Computed values

Task: estimate the optB88-vdW//r2SCAN+rVV10 result for HfCl4 adsorbed on a full inhibitor layer of aniline (bound by aniline → aniline*; 3.3 per nm²), less one molecule per cell, on amorphous HfO2 with 6.7 F per nm² (1.19 nm² cell) (remark: not checked against measurements; includes a rearrangement of the surface; it binds more strongly between the inhibitors; one patch of a glass that a learned potential made; the slab has a lower form).
Answer: adsorption energy for molecular (undissociated) adsorption, negative if favourable -1.26 eV